{"compound": "KBBF (KBe2(BO3)F2)", "space_group": "R32", "method": "an optimally tuned hybrid (PBE-based)", "calculated excess of the least direct gap over the band gap, by the optimally tuned hybrid [eV]": 0.00, "tuned share of exact exchange at short range [%]": 38.4, "spread of the Wannier function that it's tuned on [Å²]": 0.83}